First-principles data

AlH(CH3)2I(ads) → AlH(CH3)2(ads) + I(ads) on Al-terminated γ-TiAl(110) | harmonic transition-state theory on optB88-vdW//rev-vdW-DF2 (remark: the same calculation in rev-vdW-DF2 missed its lab check on barriers; an adsorbate has partly split; only an estimate, as no saddle converged) | lg(k_fwd/s⁻¹) at 200 °C: 10.1 | lg(k_fwd/s⁻¹) at 300 °C: 10.4 | lg(k_fwd/s⁻¹) at 400 °C: 10.7
PtCl(CO)* → Pt(CO)* + Cl* step on the Si-terminated PtSi(011) slab (axes b < a < c) | harmonic transition-state theory on rev-vdW-DF2 (remark: this method missed its lab check on barriers) | lg(k_fwd/s⁻¹) at 200 °C: 11.5 | lg(k_fwd/s⁻¹) at 300 °C: 11.6 | lg(k_fwd/s⁻¹) at 400 °C: 11.7 | base-10 logarithm of the per-site reverse rate constant in s⁻¹ at 300 °C and unit coverages: 5.2
surface reaction CH3CH2I_ads → CH2CH2I_ads + H_ads on single-crystal Ir(111) | harmonic transition-state theory on r2SCAN+rVV10//rev-vdW-DF2 (remark: the same calculation in rev-vdW-DF2 missed its lab check on barriers; further bonds break past the saddle) | lg(k_fwd/s⁻¹) at 200 °C: 11.3 | lg(k_fwd/s⁻¹) at 300 °C: 11.5 | lg(k_fwd/s⁻¹) at 400 °C: 11.7 | base-10 logarithm of the per-site reverse rate constant in s⁻¹ at 300 °C and unit coverages: 9.5 | common logarithm of the reaction probability per molecule striking the surface from the gas at 300 °C: 0.0
loss of one H atom from adsorbed AlH(CH3)Cl to the Al/Ni-terminated NiAl(110) surface, leaving Al(CH3)Cl* and H* | harmonic transition-state theory on RPBE//rev-vdW-DF2 | lg(k_fwd/s⁻¹) at 200 °C: 12.7 | lg(k_fwd/s⁻¹) at 300 °C: 12.8 | lg(k_fwd/s⁻¹) at 400 °C: 12.9 | base-10 logarithm of the per-site reverse rate constant in s⁻¹ at 300 °C and unit coverages: 11.5 | common logarithm of the reaction probability per molecule striking the surface from the gas at 300 °C: 0.0
splitting of chemisorbed RuCl2(CO)3 into adsorbed RuCl(CO)3 and a chlorine adatom on Al-terminated RuAl(100) | harmonic transition-state theory on RPBE//rev-vdW-DF2 (remark: it probably has a faster way to split; no saddle, as the path falls straight to the products) | lg(k_fwd/s⁻¹) at 200 °C: 10.3 | lg(k_fwd/s⁻¹) at 300 °C: 10.7 | lg(k_fwd/s⁻¹) at 400 °C: 11.0 | base-10 logarithm of the per-site reverse rate constant in s⁻¹ at 300 °C and unit coverages: 6.2 | common logarithm of the reaction probability per molecule striking the surface from the gas at 300 °C: 0.0
dissociation step Mo(NH)Cl3(ad) → MoCl3(ad) + NH(ad) on β-Mo2N(001) with mixed Mo/N termination | harmonic transition-state theory on RPBE//rev-vdW-DF2 (remark: the program warned about an electronic state; a much lower path may exist) | lg(k_fwd/s⁻¹) at 200 °C: -2.2 | lg(k_fwd/s⁻¹) at 300 °C: 0.4 | lg(k_fwd/s⁻¹) at 400 °C: 2.2
surface reaction CHNH_ads → CNH_ads + H_ads on single-crystal Rh(111) | harmonic transition-state theory on optB88-vdW//rev-vdW-DF2 (remark: the same calculation in rev-vdW-DF2 missed its lab check on barriers) | lg(k_fwd/s⁻¹) at 200 °C: 6.1 | lg(k_fwd/s⁻¹) at 300 °C: 7.4 | lg(k_fwd/s⁻¹) at 400 °C: 8.3 | base-10 logarithm of the per-site reverse rate constant in s⁻¹ at 300 °C and unit coverages: 4.7
the reaction CH3CHCH* → CH3CCH* + H* on Co(0001) | harmonic transition-state theory on optB88-vdW//rev-vdW-DF2 (remark: the same calculation in rev-vdW-DF2 missed its lab check on barriers) | lg(k_fwd/s⁻¹) at 200 °C: 10.3 | lg(k_fwd/s⁻¹) at 300 °C: 10.7 | lg(k_fwd/s⁻¹) at 400 °C: 11.0 | base-10 logarithm of the per-site reverse rate constant in s⁻¹ at 300 °C and unit coverages: 4.2